Calculated properties

With r2SCAN-D4//PBE0-D3(BJ), we obtain for the gas-phase reaction Co(CO)2(NO)(PMe3) → Co(CO)(NO)(PMe3) + CO (remark: this method missed its lab check; the functionals disagree widely; the program warned about an electronic state) a bond strength as the dissociation enthalpy at T = 298 K of 212.9 kJ mol⁻¹.